{"compound": "monoclinic Rb₂MnU₂S₆", "space_group": "C2/m", "method": "r²SCAN+rVV10", "electronic density of states at the Fermi level N(EF) [per eV per atom]": 0.20}
{"compound": "orthorhombic BaSrFe₄O₈", "space_group": "Cmc2₁", "method": "hybrid DFT (HSE06)", "calculated direct gap Eg^dir [eV]": 4.53}
{"compound": "cubic MoGe", "space_group": "P2₁3", "method": "DFT (r2SCAN)", "calculated energy gap [eV]": 0.00}
{"compound": "tetragonal HgIn₂F₂", "space_group": "I4/mmm", "method": "DFT (r2SCAN)", "ħω_p [eV]": 2.22, "square root of the mean-square Fermi velocity [×10⁵ m/s]": 7.36, "ρλ [×10⁻¹⁶ Ω m²]": 75.5, "minimum plasma energy ħω_p [eV]": 1.68, "plasma frequency along the direction where it is highest [eV]": 2.45, "product of resistivity and electron mean free path along the most favourable axis [×10⁻¹⁶ Ω m²]": 64.6}
{"compound": "hexagonal TmRhSn", "space_group": "P6̄2m", "method": "DFT (r2SCAN)", "rigidity modulus [GPa]": 48.0, "Young's modulus [GPa]": 127, "Poisson's ratio ν": 0.33, "theoretical density [g/cm3]": 10.7, "inverse volume compressibility [GPa]": 120, "universal anisotropy factor AU": 0.52}
{"compound": "UFe4Al8", "space_group": "I4/mmm", "method": "DFT (r2SCAN)", "unscreened free-electron (Drude) plasma energy [eV]": 2.45, "lowest plasmon energy [eV]": 17.24, "quasi-static Q_LSPR (−ε1/ε2) at 633 nm": 0.01, "solar absorptance of an opaque sample [%]": 43, "daylight transmission at 10 nm thickness [%]": 22, "interband ε2 averaged over 800–2500 nm": 40}
{"compound": "triclinic Zr₂ON₂", "space_group": "P1", "method": "DFT (r2SCAN)", "rigidity modulus [GPa]": 99.6, "Young's modulus [GPa]": 258, "Poisson's ratio ν": 0.30, "theoretical density [g/cm3]": 5.76, "inverse volume compressibility [GPa]": 212, "universal anisotropy factor AU": 0.03}
{"compound": "monoclinic Tl₂Ag₂USe₄", "space_group": "C2/m", "method": "r²SCAN+rVV10", "average Bader volume of Tl [Å3]": 28.5, "average Bader volume of Ag [Å3]": 19.4, "average Bader volume of U [Å3]": 20.8, "average Bader volume of Se [Å3]": 29.1}
{"compound": "C14H20CoN18S2", "space_group": "P-1", "method": "r²SCAN+rVV10", "elastic constant C45 [GPa]": -2.8, "elastic constant C46 [GPa]": -0.8, "elastic constant C56 [GPa]": 1.5}
{"compound": "trigonal SrAu₂ZnGa₂", "space_group": "P3̄m1", "method": "DFT (r2SCAN)", "position of the reflectivity dip [nm]": 440, "dip reflectivity R_dip [%]": 56}
{"compound": "orthorhombic Zr₃Co₃Ga", "space_group": "Cmcm", "method": "DFT (r2SCAN)", "elastic constant C11 [GPa]": 208, "elastic constant C12 [GPa]": 139, "elastic constant C13 [GPa]": 131, "elastic constant C22 [GPa]": 206, "elastic constant C23 [GPa]": 138, "elastic constant C33 [GPa]": 193}
{"compound": "orthorhombic ScCrTe₄", "space_group": "Imma", "method": "r²SCAN+rVV10", "shortest Cr–Te bond length [angstrom]": 2.74, "shortest Sc–Te bond length [angstrom]": 2.85}
{"compound": "tetragonal ZrTiGe", "space_group": "P4/nmm", "method": "DFT (r2SCAN)", "nearest-neighbour Ti–Ti distance [angstrom]": 2.71, "shortest Ti–Ge bond length [angstrom]": 2.72, "shortest Zr–Ge bond length [angstrom]": 2.81}
{"compound": "hexagonal Ti₃Ni₂Al₃", "space_group": "P6̄2m", "method": "DFT (r2SCAN)", "CIE 1976 lightness": 81, "CIELAB a*": 1, "b* (CIELAB color)": 3, "CIELAB chroma C*": 4}
{"compound": "Ce3NiSi3", "space_group": "Imm2", "method": "DFT (r2SCAN)", "per-atom electron population of the occupied Ce(5d) states": 2.3, "barycentre of the filled part of the Ce 5d band referenced to the Fermi energy [eV]": -2.10, "per-atom electron population of the occupied Ce(4f) states": 1.1, "barycentre of the filled part of the Ce 4f band referenced to the Fermi energy [eV]": -0.43, "per-atom electron population of the occupied Ni(3d) states": 8.8, "barycentre of the filled part of the Ni 3d band referenced to the Fermi energy [eV]": -2.14}
{"compound": "AlB2-type CaGa₂", "method": "DFT (r2SCAN)", "CIE 1976 lightness": 77, "CIELAB a*": -1, "b* (CIELAB color)": 21, "CIELAB chroma C*": 21}